First-principles data

r2SCAN+rVV10 predicts that Sc5Hf3N8 (R-3m) has a volumetric mass density of 7.97 g/cm3, an energy relative to competing phases of -7 meV/atom, a cohesive energy (E_coh) of 7.20 eV per atom and a total density of states (TDOS) at EF of 0.20 per eV per atom.
r²SCAN gives BiSb₇Te₁₂ (C2/m) an enthalpy of formation of -0.15 eV per atom.